Task: estimate the LDA result for TiO₂ in the anatase structure with Ti-site substitution of 3 Ge per 8 f.u. (one special quasirandom structure, stress-free, space group P2, axes of the ideal anatase cell ordered a ≤ b) (remark: not checked against measurements; includes local shifts around the defects).
Answer: mean polar displacement of Ti along a 0.003 Å, mean polar displacement of Ti along b 0.003 Å, mean polar displacement of Ti along c 0.000 Å and ionic polarization from formal charges 0.1 μC/cm²

Task: estimate the r²SCAN result for regular O atom near the a-Al₂O₃/a-In₃GaZn₂O₈ interface (2.0 Å into the amorphous Al2O3 from interface 1, total charge +1, reaction: O-H → H on another O, sought towards the channel's middle) (remark: one path at one site in one model; not checked against measurements).
Answer: forward barrier 1.77 eV, reverse barrier 1.02 eV and reaction energy (final less initial state) 0.75 eV

Q: What does rev-vdW-DF2 give for CH3CH2CH2 adsorbed on Al-terminated Al3Ta(110)?
A: The shortest bond from adsorbate C to surface Al is 2.03 Å and the C-C bond length within the adsorbate is 1.53 Å.

Q: What does RPBE-D3//r2SCAN+rVV10 give for CF₂ on fluorinated r-SnO₂(110) with terminal and bridging F densities of 4.7 and 4.7 nm⁻² (coverage 0.78 per nm², reacted: CF4 (with F2 from the surface, unbound)) (remark: not checked against measurements; electrons probably enter the slab's conduction band, so it's sensitive to the cell and method; depends on the slab's thickness; other products may be lower)?
A: The reactive adsorption energy from the gas (negative if exothermic) is -1.46 eV.

Task: estimate the HSE06//r2SCAN+rVV10 result for the reaction OH(surface) + HBr(g) → Br(surface) + H2O(g) on rearranged form of amorphous InGaZnO4 with OH, after replacing 3.4 OH per nm² by Br (1.16 nm² cell) (remark: not checked against measurements; a rebuilt layer, which a real surface needn't reach; one patch of a glass that a learned potential made).
Answer: mean reaction energy (from zero up to this coverage) -0.83 eV and mean reaction energy (from 1.7 per nm² up to this coverage) -0.71 eV

Task: estimate the r2SCAN+rVV10 result for Al adatom on freestanding h-BN monolayer with a one-ring, six-atom pore, 6 rim atoms each bonded to one H (remark: not checked against measurements).
Answer: barrier to pass through the sheet from where it lands 1.00 eV

Task: estimate the LC-ωPBE-D3(BJ)/SMD//B3LYP-D4 result for Si–O bond cleavage in SiF₃-OSi(NH₂)₃ (silicon oxynitride cluster model) by H2O in aqueous solution (associative mechanism, in pure water, 3 extra water molecules treated explicitly) (remark: this method missed its lab check).
Answer: Gibbs energy of the reactant complex relative to the separated reactants (25 °C) 20.2 kJ/mol, Gibbs energy of the first transition state relative to the separated reactants (Si-O forms, 25 °C) 22.7 kJ/mol, Gibbs energy of the first intermediate relative to the separated reactants (adduct, 25 °C) 4.1 kJ/mol, Gibbs energy of the second transition state relative to the separated reactants (2 H transfers, 25 °C) 6.8 kJ/mol, Gibbs energy of the second intermediate relative to the separated reactants (adduct, 25 °C) -34.6 kJ/mol and Gibbs energy of the third transition state relative to the separated reactants (H transfer, 25 °C) 20.6 kJ/mol

Q: What does r²SCAN give for Ta-doped InGaZnO₄ (R3m, 25% of In sites substituted, 3.1×10²¹ cm⁻³) (Ga and Zn ordered into separate layers, periodic impurities in the neutral charge state, lattice vectors from r2SCAN before doping, SOC off) (remark: not checked against measurements; its carriers are neither clearly free nor bound)?
A: The mean energy of the minority-spin Ta d level in the conduction band (above the valence band edge) is 4.61 eV, the bottom of the minority-spin Ta d level in the conduction band (above the valence band edge) is 3.87 eV, the top of the minority-spin Ta d level in the conduction band (above the valence band edge) is 5.46 eV, the filling of the minority-spin Ta d level in the conduction band is 0.0 % and the share on Ta of the minority-spin Ta d level in the conduction band is 54 %.

Task: estimate the LDA on r2SCAN+rVV10 geometries result for a free-standing (100) film of 8 cation layers cut from tetragonal (P42/nmc) ZrO2 (indexed on a 3.6 × 3.6 × 5.2 Å cell, with 1 HF taken up on each face per 37 Å² cell) (remark: not checked against measurements; sensitive to the arrangement of H).
Answer: magnitude of the difference between its faces' vacuum levels 0.00 eV

Q: What does HSE06 on r2SCAN geometries give for an O atom (neighbours Zn at 1.93 Å (which has 4 O), Zn at 1.93 Å (4 O), Zn at 1.94 Å (3 O); 2.42 Å from the defect) at interstitial H (charge 0; as H on metal; nearest metals Zn at 1.8 Å, Zn at 1.8 Å, Ga at 3.1 Å, In at 3.1 Å and Zn at 3.2 Å) in amorphous In-Ga-Zn-O (In:Ga:Zn = 1:1:4) (remark: a learned potential made the glass; the structure isn't a minimum in HSE06; this form is never the stable one in HSE06)?
A: The isotropic ¹⁷O hyperfine coupling is -33.9 MHz, the principal ¹⁷O hyperfine value (smallest in size) is -6.5 MHz, the principal ¹⁷O hyperfine value (middle in size) is -6.7 MHz and the principal ¹⁷O hyperfine value (largest in size) is -88.6 MHz.

Q: What does r2SCAN-D4//ωB97X-D3(BJ) give for gaseous CaH (name: calcium monohydride) (remark: not checked against measurements)?
A: The vertical ionization energy is 5.65 eV, the adiabatic ionization energy is 5.60 eV, the vertical electron affinity is 0.71 eV, the adiabatic electron affinity is 0.73 eV and the anion vertical detachment energy is 0.76 eV.

Task: estimate the r2SCAN with HSE06 band edges result for an As interstitial in beta-trisilicon tetranitride (remark: a lower state may be missing; such peaks were too low in GaN).
Answer: emission peak if radiative (electron capture at charge +1) 1.67 eV

Task: estimate the rev-vdW-DF2 result for the band of the Ge-H stretch of GeH bonded to three Si (one mode per cell) at the reacting site after the step Cl* + H* → HCl(g) (with one atom from each of two neighbouring top atoms that aren't dimerised (SiH-Cl and GeH-H); each site atom also has an outer H) on Si(001)-(2×1) slab with the remaining surface sites passivated by hydrogen (simulation cell of 2.4 nm²) (remark: the product may have lower forms).
Answer: mean length of the stretching bonds 1.553 Å

Task: estimate the r2SCAN+rVV10 result for TiCl₄ on InP(100)(2×2) terminated by P dimers carrying one H per dimer (non-dissociative adsorption, θ = 0.72 nm⁻²).
Answer: deformation energy of the surface 0.22 eV, deformation energy of the adsorbate 1.23 eV, interaction energy of the deformed adsorbate and surface -2.51 eV, nonlocal dispersion term of the adsorption energy -0.45 eV, zero-point energy change on adsorption 0.01 eV and highest harmonic wavenumber of the adsorbate 469 cm-1

Q: What does PBEsol on r2SCAN+rVV10 geometries give for a B1-MgO/B1-BeO (110) superlattice (2/1 cation-layer repeat, stress σ = 0, SG P21/m, axes a_pc ≤ b_pc) (remark: not checked against measurements)?
A: The mean Born effective charge of O along a is -1.93 e, the mean Born effective charge of O along b is -1.93 e and the mean Born effective charge of O along c is -1.90 e.

Task: estimate the r²SCAN result for wurtzite AlN with Mg on 4.17% of the cation sites and O on 4.17% of the anion sites (stress-free, one quasi-random Al46Mg2N46O2 cell, uniform polarization reversal through the layered hexagonal structure) (remark: the same calculation in r2SCAN+rVV10 missed its lab check; real films switch at far lower fields).
Answer: intrinsic coercive field from the path's steepest slope (forward) 29.6 MV/cm and intrinsic coercive field from the path's steepest slope (backward) 29.7 MV/cm

Q: What does a mean-field microkinetic model on optB88-vdW//rev-vdW-DF2 (worse than guessing on published processes) give for the IrCl₃/NH₃ thermal ALD process for Ir on Ir(111) (doses: 10 Pa for 2 s then 100 Pa for 10 s, with 5 s purges) (remark: this model missed its lab check; no growth of Ir; that may be false, as this functional puts deposition too far uphill; not yet steady)?
A: The net Ir growth per cycle (100 °C) is 0.0059 atoms/nm².

Q: What does binary-encounter-Bethe (BEB) theory on Hartree-Fock orbitals with an ωB97M-V threshold give for gaseous CHF2Br (name: bromodifluoromethane) (remark: not checked against measurements)?
A: The electron-impact ionization rate coefficient (Maxwellian electrons, kT = 2 eV) is 1.3e-16 m³/s, the electron-impact ionization rate coefficient (Maxwellian electrons, kT = 3 eV) is 1.2e-15 m³/s, the electron-impact ionization rate coefficient (Maxwellian electrons, kT = 5 eV) is 8.3e-15 m³/s and the electron-impact ionization rate coefficient (Maxwellian electrons, kT = 10 eV) is 4.6e-14 m³/s.

Q: What does r2SCAN ΔSCF on HSE06 geometries give for a Si atom (bonded to 4 O at 1.60 to 1.67 Å; 2.4 Å into the amorphous SiO2 from the interface at the N face (000-1) of GaN) in a stack of SiO₂/GaN system (polar GaN orientations) (remark: atoms' shifts narrowly missed their lab check; one small model of the interface; the frozen core made Si's shifts 12% too large in test molecules)?
A: The core-level Si 2p binding-energy shift (relative to the mean line inside the amorphous SiO2) is -0.95 eV.

Q: What does r2SCAN+rVV10 give for the reaction Cu* + 2 Cl* + 2 PMe3(g) → Cu vacancy + CuCl2(PMe3)2(g) at a top Cu atom (originally bonded to 4 Cl) on CuCl2(001) (1.67 nm² cell) (remark: not checked against measurements; a lower magnetic state may exist)?
A: The overall reaction energy per atom removed is 0.48 eV.

Task: estimate the ωB97M-V//ωB97X-D3(BJ) result for gaseous RuBr4⁻ (anion of: ruthenium tetrabromide) (remark: a ground state's spin is unsure).
Answer: ground-state spin multiplicity 4

Q: What does r²SCAN give for monoclinic P21/c Hf₀.₅Zr₀.₅O₂ co-doped with Y (3.12%) and Ta (3.12%) on the cation sublattice (stress-free, Hf₁₅Zr₁₅YTaO₆₄ SQS supercell, one configuration) (remark: not checked against measurements)?
A: The shortest edge of the pseudocubic cell is 5.138 Å, the middle edge of the pseudocubic cell is 5.207 Å and the longest edge of the pseudocubic cell is 5.314 Å.

Q: What does HSE06 on r2SCAN geometries give for an O atom (bonded to 2 Ga and 1 Zn; 3.15 Å from the defect) at interstitial H (charge -1; as a hydroxyl; nearest metals In at 2.5 Å, Zn at 2.5 Å, In at 2.9 Å, Zn at 3.0 Å and In at 3.2 Å) in amorphous In-Ga-Zn oxide (In:Ga:Zn = 2:2:1) (remark: such values missed their lab check; a learned potential made the glass; metals trap two of the electrons, and in HSE06 such forms are almost never as stable as charge +1; includes a lasting rearrangement of the glass)?
A: The quadrupole coupling C_Q of ¹⁷O is 5.21 MHz.

Q: What does LAK on r2SCAN geometries give for a Ga atom (bonded to 4 O at 1.80 to 1.89 Å) in amorphous In-Ga-Zn-O (In:Ga:Zn = 2:3:1) (quenched, defect-free, sample ID 2) (remark: such values missed their lab check; a learned potential made the glass)?
A: The quadrupole coupling C_Q of ⁷¹Ga is -15.2 MHz.